DFT results

Compound & Case & Theory & Remark & Result \\
\hline
otherwise H-passivated Si(111) surface & reaction SiH2Cl2(g) → SiHCl2* + H* (dissociative adsorption) at two neighbouring top atoms (bare Si and bare Si), 1.15 nm² surface cell & r²SCAN+rVV10 & this method missed its lab check on barriers & activation barrier (from the adsorbed state) 0.13 eV; transition-state energy (relative to the separated reactants) -0.18 eV; reverse barrier 2.37 eV; overall barrier (largest rise from any state to a later one) 0.13 eV \\
amorphous SiO2 with 4.1 OH per nm² & reaction O-H* + BuCHCH2 → O-(BuCHCH2·H)* (BuCHCH2 = 1-hexene), 1.45 nm² cell & HSE06-D3(BJ)//r²SCAN+rVV10 & r2SCAN+rVV10 missed its lab check on barriers; a higher saddle may lie on the way; an unconfirmed saddle; one patch of a glass that a learned potential made; the slab has a lower form & activation barrier (from the adsorbed state) 1.65 eV; transition-state energy (relative to the separated reactants) 0.83 eV \\